r²SCAN with a full core hole run on amorphous InGaZnO4 (cooled at 3 K/ps), O atom (of a hydroxyl; neighbours In at 2.19 Å (which has 6 O), In at 2.20 Å (5 O), In at 2.29 Å (5 O); H at 0.997 Å; 1.0 Å from the defect) at interstitial H (charge +1; as a hydroxyl; nearest metals In at 2.5 Å, In at 2.7 Å, In at 2.7 Å, Zn at 2.7 Å and Ga at 2.7 Å), 1 eV broadening, energy scale calibrated to ZnO's measured peak (remark: not checked against measurements; a learned potential made the glass) finished: peak cross-section of the O K-edge absorption (1st of 2 peaks) = 0.96 Mb, peak cross-section of the O K-edge absorption (2nd of 2 peaks) = 1.77 Mb
optB88-vdW//r²SCAN+rVV10 run on amorphous SiO2 with 4.1 OH per nm², (tert-butyl)phosphine adsorbed, 1.45 nm² cell (remark: not checked against measurements; one patch of a glass that a learned potential made; the slab has a lower form) finished: molecular adsorption energy (negative if bound) = -1.03 eV